tetragonal magnesium bismuthate (P4₂/mnm, no. 136) was studied in r²SCAN, where its D_calc equals 7.81 g/cm3, its signed distance to the hull of all other phases (positive above) equals 10 meV/atom and its cohesive energy per atom equals 3.98 eV atom⁻¹.
hexagonal BBeTa (P6̄2m, no. 189) was studied in PBE, where its D_calc equals 10.74 g/cm3, its signed distance to the hull of all other phases (positive above) equals 279 meV/atom, its cohesive energy per atom equals 6.44 eV atom⁻¹ and its electronic DOS g(EF) equals 0.22 per eV per atom.
tetragonal Hf₃Te₂ (I4/mmm, no. 139) was studied in r2SCAN+rVV10, where its D_calc equals 10.60 g/cm3, its cohesive energy per atom equals 5.72 eV atom⁻¹ and its electronic DOS g(EF) equals 0.378 per eV per atom.
cubic perovskite strontium manganite was studied in r2SCAN+U, where its D_calc equals 5.78 g/cm3.
Nd3Tl5 (Cmcm) was studied in PBE, where its D_calc equals 10.36 g/cm3, its signed distance to the hull of all other phases (positive above) equals -28 meV/atom and its electronic DOS g(EF) equals 0.60 per eV per atom.
Within r²SCAN, cubic LaTh₃ (Pm3̄m, no. 221) is found to have a D_calc of 10.62 g/cm3, a signed distance to the hull of all other phases (positive above) of 43 meV/atom, a cohesive energy per atom of 5.40 eV atom⁻¹ and an electronic DOS g(EF) of 1.18 per eV per atom.
Within r2SCAN+U, orthorhombic LiMnNi₂O₄ (Cmce, no. 64) is found to have a D_calc of 5.59 g/cm3 and a signed distance to the hull of all other phases (positive above) of 4 meV/atom.
Within r²SCAN, rhombohedral BiLi₅S₄ (R3̄m, no. 166) is found to have a D_calc of 3.35 g/cm3, a signed distance to the hull of all other phases (positive above) of 18 meV/atom and a cohesive energy per atom of 3.43 eV atom⁻¹.